Computed values

| Crystal | Space group | Case | Functional | Density of states within about 0.4 eV of the Fermi level [states/eV per atom] |
|---|---|---|---|---|
| orthorhombic Pd5PtZr2 | #55 | neutral V_{Zr}, 32-atom simulation cell | MS-PBEl | 0.491 |